[r2SCAN+rVV10] tetragonal PbS in P4/ncc, no. 130: bulk modulus B = 42 GPa; vs experiment: PbS (galena, Fm-3m): bulk modulus 52.88 GPa (298 K)
[r2SCAN+U] Sr5CaFe4O12 in Amm2: average volume per atom = 14 Å^3/atom
[r2SCAN+U] Y4CuV3O16 in C222 (remark: the magnetic order is undecided): maximum local moment m_max = 1.12 μB, μ_0M = 0.14 T, absolute DOS spin polarization at E_F = 100 %, energy by which FM order is favored over the best competing order = 0.0 meV per magnetic atom
[r2SCAN] monoclinic Co7Pt3 in C2/m, no. 12: rigidity modulus = 95 GPa, E-modulus = 247 GPa